First-principles data

1. the gas-phase dissociative ionization e⁻ + GeH2(SiH3) → GeH2 + SiH3⁺ + 2 e⁻: B2GP-PLYP-D3(BJ)//ωB97X-D3(BJ) (remark: not checked against measurements) thermochemical threshold energy at 0 K 10.13 eV
2. the gas-phase dissociative ionization e⁻ + AlH3(OMe2) → AlH2(OMe2)⁺ + H + 2 e⁻: B2GP-PLYP-D3(BJ)//ωB97X-D3(BJ) (remark: not checked against measurements) thermochemical threshold energy at 0 K 8.80 eV
3. gas-phase dissociative electron attachment e⁻ + TiCp(OH) → TiCp⁻ + OH: r²SCAN-D4//ωB97X-D3(BJ) (remark: not checked against measurements; a ground state's spin is unsure; an electronic state is unsure) thermochemical threshold energy at 0 K 5.08 eV
4. the gas-phase dissociative ionization e⁻ + SiMe4 → SiMe3⁺ + CH3 + 2 e⁻: CCSD(T)//ωB97X-D3(BJ) (remark: not checked against measurements) thermochemical threshold energy at 0 K 10.19 eV
5. AlF3⁻/AlF3(thf) DEA channel (gas phase, intact THF as the neutral fragment), thf: tetrahydrofuran: PBE0-D3(BJ)//ωB97X-D3(BJ) (remark: not checked against measurements) thermochemical threshold energy at 0 K 0.57 eV
6. gas-phase dissociative ionization e⁻ + Si(allyl)Cl3 → SiCl3⁺ + allyl + 2 e⁻: PBE0-D3(BJ)//ωB97X-D3(BJ) (remark: not checked against measurements) thermochemical threshold energy at 0 K 11.07 eV
7. gas-phase dissociative ionization e⁻ + Ru(allyl)2(cod) → Ru(allyl)2⁺ + cod + 2 e⁻, cod: 1,5-cyclooctadiene: r²SCAN-D4//ωB97X-D3(BJ) (remark: not checked against measurements) thermochemical threshold energy at 0 K 8.93 eV
8. the gas-phase dissociative ionization e⁻ + AlCl(OSiH3) → AlCl + SiH3O⁺ (rearranged) + 2 e⁻: ωB97M-V//ωB97X-D3(BJ) (remark: not checked against measurements) thermochemical threshold energy at 0 K 9.60 eV
9. the gas-phase ion-pair formation e⁻ + cyclopentanone → C5H7O⁺ (SMILES O=C1[CH]CCC1) (rearranged) + H⁻ + e⁻: B2GP-PLYP-D3(BJ)//ωB97X-D3(BJ) (remark: not checked against measurements) thermochemical threshold energy at 0 K 10.69 eV
10. gas-phase dissociative electron attachment e⁻ + SnMe2(NH2)2 → SnMe2(NH2)⁻ + NH2: ωB97M-V//ωB97X-D3(BJ) (remark: not checked against measurements) thermochemical threshold energy at 0 K 1.59 eV
11. gas-phase SbBr2⁺ production via e⁻ + SbBr2(NH2) → SbBr2⁺ + NH2 + 2e⁻: ωB97M-V//ωB97X-D3(BJ) (remark: not checked against measurements) thermochemical threshold energy at 0 K 10.92 eV
12. gas-phase electron-impact dissociative ionization e + WO2Cl2 → WOCl2⁺ + O + 2e: r²SCAN-D4//ωB97X-D3(BJ) (remark: not checked against measurements) thermochemical threshold energy at 0 K 15.87 eV
13. gas-phase dissociative ionization e⁻ + Mo(allyl)(CO) → Mo(CO) + allyl⁺ + 2 e⁻: CCSD(T)//ωB97X-D3(BJ) (remark: not checked against measurements; some of this molecule's thresholds have a large triples correction; a ground state's spin is unsure) thermochemical threshold energy at 0 K 11.22 eV
14. the gas-phase dissociative ionization e⁻ + SiHBr → SiH⁺ + Br + 2 e⁻: B2GP-PLYP-D3(BJ)//ωB97X-D3(BJ) (remark: not checked against measurements) thermochemical threshold energy at 0 K 11.56 eV
15. reaction AlCl2(OSiH3)(g) + e⁻ → AlCl2(g) + SiH3O⁻(g): B2GP-PLYP-D3(BJ)//ωB97X-D3(BJ) (remark: not checked against measurements) thermochemical threshold energy at 0 K 2.55 eV
16. the gas-phase ion-pair formation e⁻ + BF → B⁺ + F⁻ + e⁻: B2GP-PLYP-D3(BJ)//ωB97X-D3(BJ) (remark: not checked against measurements) thermochemical threshold energy at 0 K 12.82 eV
17. gas-phase ion-pair formation e⁻ + InMe(NCO) → InMe⁺ + NCO⁻ + e⁻: B2GP-PLYP-D3(BJ)//ωB97X-D3(BJ) (remark: not checked against measurements) thermochemical threshold energy at 0 K 6.42 eV
18. gas-phase electron-impact dissociative ionization e + SnH2(NH2)2 → SnH(NH2)2⁺ + H + 2e: PBE0-D3(BJ)//ωB97X-D3(BJ) (remark: not checked against measurements) thermochemical threshold energy at 0 K 9.54 eV
19. gas-phase dissociative electron attachment e⁻ + HfEtCl3 → HfEtCl2⁻ + Cl: PBE0-D3(BJ)//ωB97X-D3(BJ) (remark: not checked against measurements) thermochemical threshold energy at 0 K 4.47 eV
20. gas-phase DEA reaction CoCl(CO)3 + e⁻ → Co(CO)3⁻ + Cl: r²SCAN-D4//ωB97X-D3(BJ) (remark: not checked against measurements; the double hybrid and the other functionals disagree; a ground state's spin is unsure) thermochemical threshold energy at 0 K 1.26 eV
21. gas-phase dissociative ionization e⁻ + PH2(NMe2) → PH(NMe2) + H⁺ + 2 e⁻: PBE0-D3(BJ)//ωB97X-D3(BJ) (remark: not checked against measurements) thermochemical threshold energy at 0 K 16.62 eV
22. gas-phase ion-pair formation e⁻ + i-C3F7OCH3 → i-C3F7⁻ + OCH3⁺ (rearranged) + e⁻, parent molecule: heptafluoroisopropyl methyl ether: PBE0-D3(BJ)//ωB97X-D3(BJ) (remark: not checked against measurements) thermochemical threshold energy at 0 K 8.65 eV
23. the gas-phase dissociative ionization e⁻ + FeCpMe(CO) → FeMe(CO) + Cp⁺ + 2 e⁻: ωB97M-V//ωB97X-D3(BJ) (remark: not checked against measurements) thermochemical threshold energy at 0 K 11.32 eV
24. I⁻ + FeI2⁺ ion-pair channel of gas-phase FeI3 under electron impact: r²SCAN-D4//ωB97X-D3(BJ) (remark: not checked against measurements; a ground state's spin is unsure) thermochemical threshold energy at 0 K 7.54 eV
25. dissociative electron ionization of gaseous (TaF5)2 to TaF5⁺, neutral TaF5 and 2 electrons: r²SCAN-D4//ωB97X-D3(BJ) (remark: not checked against measurements) thermochemical threshold energy at 0 K 14.45 eV
26. gas-phase ion-pair formation e⁻ + InMe3(OMe2) → InMe3⁻ + Me2O⁺ + e⁻: PBE0-D3(BJ)//ωB97X-D3(BJ) (remark: not checked against measurements) thermochemical threshold energy at 0 K 9.82 eV
27. polar dissociation of an isolated TiF4(AsH3) molecule to TiF4⁻ and AsH3⁺ by electron impact: PBE0-D3(BJ)//ωB97X-D3(BJ) (remark: not checked against measurements) thermochemical threshold energy at 0 K 8.26 eV
28. gas-phase dissociative ionization e⁻ + tBuCl → tBu⁺ + Cl + 2 e⁻, parent molecule: tert-butyl chloride: B2GP-PLYP-D3(BJ)//ωB97X-D3(BJ) (remark: this method's mean absolute error is over its lab check's limit) thermochemical threshold energy at 0 K 10.22 eV
29. gas-phase dissociative ionization e⁻ + EtPO3H2 → CH3CH2P(O)OH⁺ + OH + 2 e⁻, parent molecule: ethylphosphonic acid: ωB97M-V//ωB97X-D3(BJ) (remark: not checked against measurements) thermochemical threshold energy at 0 K 12.40 eV
30. the gas-phase dissociative electron attachment e⁻ + PhEt → C8H9 (SMILES C[CH]c1ccccc1) + H⁻, parent molecule: ethylbenzene: CCSD(T)//ωB97X-D3(BJ) (remark: not checked against measurements) thermochemical threshold energy at 0 K 3.02 eV
31. gas-phase dissociative electron attachment e⁻ + Ru(dmae) → Ru + dmae⁻, dmae: 2-dimethylaminoethoxo: ωB97M-V//ωB97X-D3(BJ) (remark: not checked against measurements; a ground state's spin is unsure; an atom's spin-orbit lowering may be too small) thermochemical threshold energy at 0 K 1.66 eV
32. gas-phase DEA reaction SiH2FCl + e⁻ → SiH2F⁻ + Cl: PBE0-D3(BJ)//ωB97X-D3(BJ) (remark: not checked against measurements) thermochemical threshold energy at 0 K 3.41 eV